{"formula": "bare TiN(100) surface", "case": "TiCl4 adsorbed on a full inhibitor layer of bis(dimethylamino)dimethylsilane (bound by SiMe2(NMe2)2 → SiC4H12N* + C2H6N*; 1.1 per nm²), less one molecule per cell,, A = 1.78 nm² per cell", "xc": "transition-state theory on r²SCAN+rVV10", "remark": "not checked against measurements; its electronic state is in doubt; with estimated vibrations", "Arrhenius activation energy for molecular desorption (250 °C) [eV]": 4.45, "lg(A/s⁻¹) for desorption of the undissociated molecule, T = 250 °C": 18.2, "150 °C rate constant for desorption as the intact molecule, as log10(k/s⁻¹)": -34.8, "250 °C rate constant for desorption as the intact molecule, as log10(k/s⁻¹)": -24.7, "350 °C rate constant for desorption as the intact molecule, as log10(k/s⁻¹)": -17.8}
{"formula": "β-Si3N4(0001) with 6.0 NH2 and 6.0 NH per nm²", "case": "reaction N-H* + N-Hf(NMe2)3* → (N)2Hf(NMe2)2* + HNMe2 (later ligand exchange; following N-H* + Hf(NMe2)4 → N-Hf(NMe2)3* + HNMe2; the grafted Hf is bonded to one NH and one NH2 of the surface), 1.50 nm² cell", "xc": "rev-vdW-DF2//r²SCAN+rVV10", "remark": "r2SCAN+rVV10 missed its lab check on barriers", "activation barrier [eV]": 0.66, "E_b,rev referenced to the adsorbed products [eV]": 0.63, "overall activation energy, largest rise from any state to a later one, with desorption included [eV]": 0.71}
{"formula": "transition state of the gas-phase insertion Si(CH3)3(N(CH3)2) + SiF2 → CH3N(CH3)Si(CH3)2SiF2CH3", "case": "on the singlet potential energy surface", "xc": "ωB97X-D3(BJ)", "imag. freq. (abs. value) [1/cm]": 356, "Hirshfeld charge of the first reactant fragment [e]": 0.16}
{"formula": "reaction cyclo[C(CHC)CH(O)CHCCCH]* → cyclo[C(CH)CH(O)CHCCCH]* + C* on Ru(10-11)", "xc": "harmonic transition-state theory on RPBE//rev-vdW-DF2", "200 °C forward rate constant, log10(k/s⁻¹)": 0.3, "300 °C forward rate constant, log10(k/s⁻¹)": 2.5, "400 °C forward rate constant, log10(k/s⁻¹)": 4.1, "log₁₀(k_−1/s⁻¹), reverse step, per site with θ = 1 for each reacting adsorbate, T = 300 °C": 0.2}
{"formula": "4H-SiC", "case": "hydrogen replacing carbon (H_C), 4H polytype, H displaced from the quasi-cubic C site, q = +1, defect density 1e20 cm^-3, without phonon-carrier scattering, orientation-averaged", "xc": "PBEsol (partly with r²SCAN force constants) + T-matrix and Boltzmann transport", "remark": "the same calculation in r2SCAN missed its lab check on dopants that give free carriers; from a small supercell, whose images affect the defect strongly; rough, as an atom is too loosely held to be harmonic", "κ_lat at 300 K with the defects modeled as pure mass disorder [W/(m K)]": 405}
{"formula": "OH-terminated amorphous Al₂O₃ (7.2 OH nm⁻²)", "case": "C atom (in CH3Cl2Si; bonded to 3 H and Si) of reacted SiMeCl3 (split into CH3Cl2Si (on O) and Cl (with no bond to the surface)), θ = 0.90 nm⁻²", "xc": "PBEsol ΔSCF on r²SCAN+rVV10 geometries", "remark": "not checked against measurements; one small patch, and a learned potential made the glass; the surface is metastable, as it has a lower form; other products may be lower", "core-level C 1s binding-energy shift (relative to C bonded to 3 H and Si in gaseous SiMeCl3) [eV]": -1.36}
{"formula": "V_O filled by one H in amorphous In-Ga-O, In:Ga = 2:1", "case": "E_F at the conduction band edge, referenced to half the total energies of O₂ and H₂", "xc": "HISS", "remark": "a learned potential made the glass; not checked against measurements; some of its traps are shallow in r2SCAN, and may ionise in a larger cell", "σ of the defect formation energy E^f over all sampled sites for q = -1 [eV]": 0.56}
{"formula": "amorphous phase of In-Ga-Zn-O with 2:1:1 cation stoichiometry", "case": "O atom (bonded to 2 In, 1 Ga and 1 Zn; 3.50 Å from the defect) at an O vacancy holding two H (charge +2; as one H on metal and a hydroxyl; the missing O was bonded to 1 In, 1 Ga and 1 Zn; nearest metals Ga at 1.8 Å, Zn at 2.1 Å, In at 2.1 Å, Ga at 3.0 Å and Zn at 3.6 Å)", "xc": "DFT-r2SCAN", "remark": "not checked against measurements; a learned potential made the glass; includes a lasting rearrangement of the glass; without the cell's charged background, about 0.2 eV higher per unit of positive charge; with the core hole its sign may differ", "O 1s binding energy shift in the initial-state approximation, relative to the O mean in the pristine film [eV]": 0.12, "initial-state O 1s core-level shift (CLS) from the same atom's binding energy in the pristine structure [eV]": 0.21}